Computed values

bare Ru(0001), reaction [C5H9O2]* + HfCp(NMe2)3 → NMe2* + [C5H9O2]Hf(C5H5)(NMe2)2* (HfCp(NMe2)3 = (cyclopentadienyl)tris(dimethylamido)hafnium) at a full inhibitor layer of pivalic acid (bound by tBuCOOH → C5H9O2* + ½ H2; 3.8 per nm²), less one molecule per cell,, 1.57 nm² cell, gas at 10 Pa by transition-state theory on r²SCAN+rVV10 (remark: not checked against measurements; from a constrained structure, not a true saddle; with estimated vibrations) → base-10 logarithm of the Arrhenius A factor for reaction from the adsorbed precursor state in s⁻¹ at 250 °C 8.4, log10 of the surface reaction rate constant relative to the adsorbed state, k in s⁻¹, T = 250 °C -12.7
ZnInGaO4 (space group R3m), Bi on Ga's site by HSE06 hybrid DFT → distance between Bi and its nearest neighbor O in the +2 charge state 2.01 Å, displacement of Bi from the lattice site in charge state +2 0.03 Å, distance between Bi and its nearest neighbor O in the +1 charge state 2.10 Å, displacement of Bi from the lattice site in charge state +1 0.04 Å, distance between Bi and its nearest neighbor O in the 0 charge state 2.17 Å, displacement of Bi from the lattice site in charge state 0 0.06 Å
one Ni atom on free-standing monolayer 1H-WSe2 with a vacancy of one W and three of its Se neighbours (cut from the upper face) by r²SCAN+rVV10 (remark: this method missed its lab check) → adsorption energy at the most stable site, relative to the isolated atom (positive = bound) 5.02 eV, energy at the most stable site relative to bulk Ni -0.17 eV, relative energy of the deepest site (zero: adatom on pristine sheet) -2.42 eV
substrate-free HfO2 film with a thickness of 8 cation layers, cut parallel to the (010) plane of the polar Pca21 crystal, polar axis c, in-plane lattice relaxed, with areas as cut, bare by r²SCAN+rVV10 (remark: not checked against measurements) → average bond length of 2-fold coordinated surface O 1.98 Å, mean net Bader charge of surface O coordinated to 2 metal atoms -1.23 e, average bond length of 4-fold coordinated surface O 2.21 Å, mean net Bader charge of surface O coordinated to 4 metal atoms -1.37 e
AlSb (space group #216), antiphase boundary on (110), after sliding sideways from the ideal structure, under 3% tensile strain along the plane's normal, counting the work against that constant stress, repeated every 32 Å by TASK on r²SCAN geometries (remark: not checked against measurements) → calculated narrowing of the energy gap Eg 0.418 eV, ΔEv relative to the perfect crystal 0.226 eV, conduction band offset relative to the perfect crystal (positive upward) -0.192 eV
GaEt3 adsorbed on hydroxylated hexagonal La2O3(0001), with 10.0 OH per nm², coverage 0.83 per nm², intact by r²SCAN+rVV10 (remark: not checked against measurements; one of several forms of this termination; the surface is metastable, as it has a lower form) → adsorption energy, defined as E(adsorbate/surface) − E(surface) − E(free adsorbate) -1.75 eV
Hf(NEtMe)4 adsorbed on 4H-SiC(0001), with one OH on each top Si atom, coverage 0.56 per nm², intact by ωB97M-V//r²SCAN+rVV10 (remark: not checked against measurements; an idealized termination) → adsorption energy, defined as E(adsorbate/surface) − E(surface) − E(free adsorbate) -0.88 eV
Mo at the coincidence boundary between Ru (0001) and trigonal α-quartz SiO2 (0001) terminated by O, one solute atom per 0.82 nm², matched at 13:4 surface cells, rotated by 13.9°, SiO2 strained by -0.9% and -0.9% by r2SCAN meta-GGA (remark: not checked against measurements; an idealized interface, with no sites tried inside the SiO2) → E_seg at the most favorable segregation site, relative to a substitutional site in bulk Ru (negative if bound) -1.19 eV
bare W(110), C atom (in C6H13S; bonded to 2 H and 2 C; C-C 1.52 to 1.53 Å) of reacted HexSH (split into C6H13S (on W) and H (on W)), coverage 0.88 per nm² by PBEsol ΔSCF on r²SCAN+rVV10 geometries (remark: its lab check passed, but had no case like this; other products may be lower) → carbon 1s electron binding energy below the Fermi level after calibration against a single experimental peak 285.18 eV
cleavage of the HfF2–H bond in gas-phase HfHF2 by ωB97M-V//ωB97X-D3(BJ) (remark: not checked against measurements; the spin-orbit correction may lower a closed shell slightly too much) → bond cleavage energy at 0 K 2.89 eV
wurtzite AlN co-doped with Ca (8.33% of cation sites) and Hf (8.33% of cation sites), (0001) film at 0% biaxial strain, one quasi-random Al40Ca4Hf4N48 cell, single domain by DFT-LDA (remark: not checked against measurements) → C11 324 GPa, C12 143 GPa, C13 124 GPa, C33 276 GPa, C44 97 GPa
reaction CN* → C* + N* on Al/Ni-terminated NiAl(110) precovered with 10.7 O per nm², 0.94 nm² cell by r²SCAN+rVV10//rev-vdW-DF2 (remark: the same calculation in rev-vdW-DF2 missed its lab check on clean surfaces' barriers; the surface itself rearranges) → ETS − EIS, with the adsorbed reactant as initial state 2.14 eV, reverse barrier referenced to the products adsorbed separately 2.11 eV, change in transition-state energy from the clean surface, with both energies relative to the gas 0.29 eV
amorphous ternary oxide containing indium and zinc in a mole ratio of 1 to 1, In atom (bonded to 6 O at 2.11 to 2.46 Å), defect-free, quenched sample 3 by LAK on r²SCAN geometries (remark: such values missed their lab check, which had only other elements; a learned potential made the glass) → ¹¹⁵In NQCC (C_Q) 219 MHz
Si-Si bond cleavage by aqueous HF in the Si(GeH3)(SiH3)(OH)-SiH3 cluster model of SiGe, 3 further explicit waters, etchant at 1 mol/L, associative path by ωB97M-V/SMD//B3LYP-D4 (remark: this method missed its lab check) → in vacuo electronic energy contribution to the free energy of activation at 25 °C 85.5 kJ/mol, continuum solvation component of the Gibbs free energy barrier at 25 °C -45.6 kJ/mol, zero-point energy contribution to the Gibbs free energy of activation at 25 °C 1.6 kJ/mol, thermal enthalpy component of the free energy barrier at 25 °C 1.3 kJ/mol, entropic contribution (−TΔS‡) to the Gibbs free energy of activation at 25 °C 47.6 kJ/mol
amorphous SiO2 surface bearing 4.1 OH groups per nm², reaction O-H* + SiMe3(NMe2) → O-SiMe3* + HNMe2 (first ligand exchange), 1.45 nm² cell by r²SCAN+rVV10 (remark: one patch of a glass that a learned potential made; the saddle covers only a later part of the step) → net charge of the reacting O atom from Bader analysis of the transition state -1.63 e, net charge of the reacting H atom from Bader analysis of the transition state 0.40 e, net charge of the reacting Si atom from Bader analysis of the transition state 2.99 e, net charge of the reacting N atom from Bader analysis of the transition state -1.18 e
ScBr adsorbed on the Al/Sc-terminated Al3Sc(111) surface by RPBE//rev-vdW-DF2 (remark: the same calculation in rev-vdW-DF2 missed its lab check) → ΔEf (vs. Sc(s), HBr(g), H2(g)) -2.03 eV
Co substituting for Si at the Σ3 (112)[1-10] symmetric tilt grain boundary in fluorite CoSi2, 2.89 solute atoms per nm² by r2SCAN meta-GGA (remark: the functionals differ on the solute's moment) → magnetic moment of the Co solute 1.40 μ_B
loss of one Cl atom from adsorbed MoCl2 to the Mo(110) surface, leaving MoCl* and Cl*, at a carbon precoverage of 5.3 atoms per nm², 1.12 nm² cell by rev-vdW-DF2 (remark: this method missed its lab check on clean surfaces' barriers; the surface itself rearranges; the layer rearranges into a higher form than its reference, and a lower one may exist; the layer has a lower arrangement that the search missed) → reverse barrier referenced to the products adsorbed separately 1.03 eV
SiH3F* → SiH3* + F* on Ni/Si-terminated NiSi(111) by harmonic transition-state theory on RPBE//rev-vdW-DF2 (remark: the reactant is unbound in this method, so this means little) → base-10 logarithm of the forward reaction rate constant in s⁻¹ at 200 °C 3.2, base-10 logarithm of the forward reaction rate constant in s⁻¹ at 300 °C 4.7, base-10 logarithm of the forward reaction rate constant in s⁻¹ at 400 °C 5.8
w-AlN, B_Al–O_N, charge -1, atom: O with 3 Al at 1.81 to 1.83 Å, part of the defect by r2SCAN meta-GGA → ground-state Bader charge of O -1.69 e
gaseous As(vinyl)3, name: trivinylarsine by binary-encounter-Bethe (BEB) theory on Hartree-Fock orbitals with an ωB97M-V threshold (remark: not checked against measurements) → 70 eV total electron ionisation (EI) cross-section 18.3 Å², 100 eV total electron ionisation (EI) cross-section 17.6 Å², 200 eV total electron ionisation (EI) cross-section 13.6 Å², 500 eV total electron ionisation (EI) cross-section 7.82 Å², 1000 eV total electron ionisation (EI) cross-section 4.70 Å²
the reaction HI* → H* + I* on Co(0001) by harmonic transition-state theory on r²SCAN+rVV10//rev-vdW-DF2 (remark: the same calculation in rev-vdW-DF2 missed its lab check on barriers; no saddle was found on the path) → base-10 logarithm of the forward reaction rate constant in s⁻¹ at 200 °C 12.3, base-10 logarithm of the forward reaction rate constant in s⁻¹ at 300 °C 12.6, base-10 logarithm of the forward reaction rate constant in s⁻¹ at 400 °C 12.8, log₁₀(k_−1/s⁻¹), reverse step, per site with θ = 1 for each reacting adsorbate, T = 300 °C -6.5, common logarithm of the reaction probability per molecule striking the surface from the gas at 300 °C 0.0
amorphous oxide with a metal composition of In:Ga:Zn = 1:2:1, Ga atom (with a share of the trapped electrons; neighbours O at 1.90, 1.96 and 2.08 Å; nearest metal Zn at 2.38 Å; 4.02 Å from the defect) at an O vacancy holding one H (charge -1; as H on metal; the missing O was bonded to 1 In, 2 Ga and 1 Zn; nearest metals Zn at 1.8 Å, In at 2.2 Å, Ga at 2.4 Å, Ga at 3.1 Å and Zn at 3.4 Å) by HSE06 on r²SCAN geometries (remark: such values missed their lab check; a learned potential made the glass; it may ionize in a larger cell; metals trap two of the electrons, and in HSE06 such forms are almost never as stable as charge +1) → ⁷¹Ga quadrupole coupling C_Q (eQV_zz/h) -33.5 MHz, asymmetry parameter η of the electric field gradient tensor 0.43
gas-phase dissociative electron attachment e⁻ + SiH2MeCl → SiHMeCl + H⁻ by ωB97M-V//ωB97X-D3(BJ) (remark: not checked against measurements) → thermochemical onset at 0 K 3.20 eV